Crystal  Case  Functional  Remark  Result
Si-N bond breaking in silicon nitride (modeled by the cluster Si(NH2)2(OH)-NHSiH3) by an aqueous HF/HOAc etchant  3 additional explicit water molecules, 1 M preassociated etchant, associative pathway  LC-ωPBE-D3(BJ)/SMD//B3LYP-D4  this method missed its lab check; in ωB97M-V/SMD it lies below a neighboring minimum, so is no barrier from that side  Gibbs free energy of the second transition state (H transfer) relative to the separated reactants at 25 °C -61.0 kJ mol⁻¹; ΔG‡ of TS4 (H transfer) measured from the separated reactants at 25 °C -72.0 kJ mol⁻¹
the aqueous cleavage of the Si-O bond of Si(OH)3-OH by HF  4 further explicit waters, etchant at 1 mol/L, associative path  DLPNO-CCSD(T)/CBS//B3LYP-D4 plus ωB97M-V/SMD solvation  this method missed its lab check; in ωB97M-V/SMD it lies below a neighboring minimum, so is no barrier from that side  Gibbs free energy of the second transition state (H transfer) relative to the separated reactants at 25 °C 31.3 kJ mol⁻¹
Ti-N scission by HF at an oxidized Ti nitride surface (aqueous, cluster model Ti(OH)3-NHTi(OH)3)  pathway with the entering group first bound to the metal, at 1 M etchant with 3 more explicit waters  LC-ωPBE-D3(BJ)/SMD//B3LYP-D4  this method missed its lab check; no saddle was found, so a constrained structure stands in for it; includes the metal's uptake of water; the metal may hold too few waters; forms with a further bridge, which can be much lower, were left out  Gibbs energy of the Ti–N cleavage transition state (TS2) at 25 °C measured from the reactants at infinite separation -38.3 kJ mol⁻¹
the aqueous cleavage of the Mo-N bond of MoO2(OH)-NHMoO2OH (a cluster model of the oxidised surface of a nitride of Mo) by H3PO4  3 further explicit waters, etchant at 1 mol/L, a path on which the metal first binds the new group  r2SCAN-D4/SMD//B3LYP-D4  this method missed its lab check; in ωB97M-V/SMD it lies below a neighboring minimum, so is no barrier from that side; includes the metal's uptake of water; the metal may hold too few waters; forms with a further bridge, which can be much lower, were left out  Gibbs free energy of the second transition state (H transfer) relative to the separated reactants at 25 °C -27.0 kJ mol⁻¹
aqueous cleavage of the Si-Si bond of SiF-Si at a corner of a ten-atom cage cut from silicon and capped with H, as on a (111) face (a cluster model of silicon) by water (helped by NH3)  associative pathway, 3 additional explicit waters, etchant concentration 1 mol/L  LC-ωPBE-D3(BJ)/SMD//B3LYP-D4  this method missed its lab check; no saddle was found, so a constrained structure stands in for it  ΔG(separated reactants → TS2) for Si–Si bond cleavage at 25 °C 59.3 kJ mol⁻¹
Sc-O bond breaking by H3PO4(aq) in Sc2O3 modeled as a ScF2(H2O)-OSc(OH)2(H2O) cluster  pathway with the entering group first bound to the metal, at 1 M etchant with 3 more explicit waters  PBE0-D3(BJ)/SMD//B3LYP-D4  this method missed its lab check; in ωB97M-V/SMD it lies below a neighboring minimum, so is no barrier from that side; includes the metal's uptake of water; the metal may hold too few waters; forms with a further bridge, which can be much lower, were left out  Gibbs free energy of the second transition state (H transfer) relative to the separated reactants at 25 °C -108.5 kJ mol⁻¹
the aqueous cleavage of the Si-N bond of Si(NH2)(OH)2-NH2 (a cluster model of silicon nitride) by H3PO4  3 further explicit waters, etchant at 1 mol/L, associative path  LC-ωPBE-D3(BJ)/SMD//B3LYP-D4  this method missed its lab check; in ωB97M-V/SMD it lies below a neighboring minimum, so is no barrier from that side  Gibbs free energy of the second transition state (H transfer) relative to the separated reactants at 25 °C -30.1 kJ mol⁻¹
the aqueous cleavage of the Si-Cl bond of Si(SiH3)3-Cl (a cluster model of silicon after a halogen's etch) by HF2⁻  2 further explicit waters, etchant at 1 mol/L, associative path  PBE0-D3(BJ)/SMD//B3LYP-D4  this method missed its lab check; no saddle was found, so a constrained structure stands in for it  Gibbs energy of the Si–Cl cleavage transition state (TS2) at 25 °C measured from the reactants at infinite separation 0.0 kJ mol⁻¹
aqueous silicon oxynitride etch step in which water breaks the Si-O bond of the model cluster Si(OH)3-OSi(NH2)3 with the help of H3PO4  associative pathway, 3 additional explicit waters, etchant concentration 1 mol/L  PBE0-D3(BJ)/SMD//B3LYP-D4  this method missed its lab check; in ωB97M-V/SMD it lies below a neighboring minimum, so is no barrier from that side  G_rel of the 2nd TS (2 H transfers, T = 25 °C, zero at isolated reactants) 56.0 kJ mol⁻¹; Gibbs free energy of TS3 (Si-O bond cleavage) relative to the separated reactants at 25 °C 57.2 kJ mol⁻¹
the aqueous oxidation of the Ge-Ge bond of Ge(OGeH3)3-GeH3 (a cluster model of germanium under its native oxide) by HO2⁻  3 further explicit waters, etchant at 1 mol/L, multistep oxidation  ωB97M-V/SMD//B3LYP-D4  this method missed its lab check; probably too high, as this functional overestimates saddles with a long O-O bond  Gibbs free energy of TS2 (Ge–O bond formation, Ge–Ge and O–O bond cleavage) relative to the separated reactants at 25 °C 76.4 kJ mol⁻¹
H3PO4-assisted hydrolysis of the Si–N bond in the silicon nitride cluster model Si(OH)3-NHSi(NH2)3 in aqueous solution  associative pathway, 3 additional explicit waters, etchant concentration 1 mol/L  ωB97M-V/C-PCM//B3LYP-D4  this method missed its lab check; in ωB97M-V/SMD it lies below a neighboring minimum, so is no barrier from that side  Gibbs free energy of the second transition state (H transfer) relative to the separated reactants at 25 °C 46.6 kJ mol⁻¹
NH3-assisted hydrolysis of the Si–O bond in Si(OH)3-OH in water  associative pathway, 3 additional explicit waters, etchant concentration 1 mol/L  LC-ωPBE-D3(BJ)/SMD//B3LYP-D4  this method missed its lab check; in ωB97M-V/SMD it lies below a neighboring minimum, so is no barrier from that side  Gibbs free energy of the second transition state (H transfer) relative to the separated reactants at 25 °C 49.7 kJ mol⁻¹; TS3 free energy referenced to the free reactants (H transfer, 25 °C) 49.9 kJ mol⁻¹
reaction of HCl with the zirconium silicate model compound ZrF3-OSi(OH)3 to break the Zr–O bond under aqueous conditions  3 additional explicit water molecules, 1 M preassociated etchant, incoming ligand binds to the metal first  ωB97M-V/C-PCM//B3LYP-D4  this method missed its lab check; in ωB97M-V/SMD it lies below a neighboring minimum, so is no barrier from that side; includes the metal's uptake of water; the metal may hold too few waters; forms with a further bridge, which can be much lower, were left out  Gibbs free energy of the second transition state (H transfer) relative to the separated reactants at 25 °C -94.2 kJ mol⁻¹
wet-etch reaction in which aqueous NH2O⁻ breaks the Ge-Ge bond of germanium modeled as a Ge(GeH3)2(OH)-GeH3 cluster  associative pathway, 3 additional explicit waters, etchant concentration 1 mol/L  ωB97M-V/SMD//B3LYP-D4  this method missed its lab check; no saddle was found, so a constrained structure stands in for it  ΔG(separated reactants → TS2) for Ge–Ge bond cleavage at 25 °C 55.4 kJ mol⁻¹
Si-Si bond breaking by HF in the presence of H3O⁺ in water for silicon modeled as a SiH(SiH3)(OH)-SiH3 cluster  3 additional explicit water molecules, 1 M preassociated etchant, associative pathway  r2SCAN-D4/SMD//B3LYP-D4  this method missed its lab check; in ωB97M-V/SMD it lies below a neighboring minimum, so is no barrier from that side  Gibbs free energy of the second transition state (H transfer) relative to the separated reactants at 25 °C 57.1 kJ mol⁻¹
Si-Si bond cleavage in SiH(NH2)2-SiH3 by HF in aqueous solution (Si-rich SiN_x cluster model)  associative pathway, 3 additional explicit waters, etchant concentration 1 mol/L  DLPNO-CCSD(T)/CBS//B3LYP-D4 plus ωB97M-V/SMD solvation  this method missed its lab check; in ωB97M-V/SMD it lies below a neighboring minimum, so is no barrier from that side  G_rel of the 2nd TS (2 H transfers, T = 25 °C, zero at isolated reactants) 16.5 kJ mol⁻¹
aqueous-phase acid hydrolysis by H3O⁺ of the Si–O linkage in tin silicate modeled as the cluster SiF3-OSn(OH)3  associative pathway, 3 additional explicit waters, etchant concentration 1 mol/L  PBE0-D3(BJ)/SMD//B3LYP-D4  this method missed its lab check; a structure keeps a stray imaginary mode; includes the metal's uptake of water; the metal may hold too few waters; forms with a further bridge, which can be much lower, were left out  G_rel of the 2nd TS (2 H transfers, T = 25 °C, zero at isolated reactants) 17.7 kJ mol⁻¹
aqueous cleavage of the Si-N bond of Si(NH2)2(OH)-N(SiH3)2 (a cluster model of silicon nitride) by the HO2⁻ anion with its O-O bond intact  associative pathway, 3 additional explicit waters, etchant concentration 1 mol/L  ωB97M-V/SMD//B3LYP-D4  this method missed its lab check; in ωB97M-V/SMD it lies below a neighboring minimum, so is no barrier from that side  Gibbs free energy of the second transition state (H transfer) relative to the separated reactants at 25 °C 49.1 kJ mol⁻¹
Ti-N scission by NH3 at an oxidized Ti nitride surface (aqueous, cluster model Ti(OH)3-NHTi(OH)3)  pathway with the entering group first bound to the metal, at 1 M etchant with 3 more explicit waters  ωB97M-V/SMD//B3LYP-D4  this method missed its lab check; no saddle was found, so a constrained structure stands in for it; includes the metal's uptake of water; the metal may hold too few waters; forms with a further bridge, which can be much lower, were left out  Gibbs energy of the Ti–N cleavage transition state (TS2) at 25 °C measured from the reactants at infinite separation -17.2 kJ mol⁻¹
the aqueous cleavage of the Si-Ge bond of Si(GeH3)(SiH3)(OH)-GeH3 (a cluster model of SiGe) by OH⁻  3 further explicit waters, etchant at 1 mol/L, associative path  LC-ωPBE-D3(BJ)/SMD//B3LYP-D4  this method missed its lab check; no saddle was found, so a constrained structure stands in for it  Gibbs energy of the Si–Ge cleavage transition state (TS2) at 25 °C measured from the reactants at infinite separation 30.8 kJ mol⁻¹
the aqueous cleavage of the Sn-O bond of Sn(OH)3-OSn(OH)3 (a cluster model of SnO2) by H2PO4⁻  3 further explicit waters, etchant at 1 mol/L, a path on which the metal first binds the new group  r2SCAN-D4/SMD//B3LYP-D4  this method missed its lab check; no saddle was found, so a constrained structure stands in for it; includes the metal's uptake of water; the metal may hold too few waters; forms with a further bridge, which can be much lower, were left out  Gibbs energy of the Sn–O cleavage transition state (TS2) at 25 °C measured from the reactants at infinite separation -96.8 kJ mol⁻¹
Sn-O bond breaking by HF(aq) in SnO modeled as a Sn(OH)-OSnOH cluster  pathway with the entering group first bound to the metal, at 1 M etchant with 3 more explicit waters  r2SCAN-D4/SMD//B3LYP-D4  this method missed its lab check; no saddle was found, so a constrained structure stands in for it; includes the metal's uptake of water; the metal may hold too few waters; forms with a further bridge, which can be much lower, were left out  Gibbs energy of the Sn–O cleavage transition state (TS2) at 25 °C measured from the reactants at infinite separation -86.8 kJ mol⁻¹
the aqueous cleavage of the Si-Si bond of Si(OH)3-Si(GeH3)3 (a cluster model of SiGe) by OH⁻  3 further explicit waters, etchant at 1 mol/L, associative path  PBE0-D3(BJ)/SMD//B3LYP-D4  this method missed its lab check; in ωB97M-V/SMD it lies below a neighboring minimum, so is no barrier from that side  ΔG(separated reactants → TS2) for Si–Si bond cleavage at 25 °C 10.7 kJ mol⁻¹
Ge–Si bond oxidation in Ge(SiH3)(OH)2-SiH3 (SiGe cluster model) by aqueous H2O2  1 extra explicit H2O, 1 M etchant, multistep oxidation  ωB97M-V/C-PCM//B3LYP-D4  this method missed its lab check; no saddle was found, so a constrained structure stands in for it; in ωB97M-V/SMD it lies below a neighboring minimum, so is no barrier from that side  Gibbs energy of the Ge–Si cleavage transition state (TS2) at 25 °C measured from the reactants at infinite separation 87.7 kJ mol⁻¹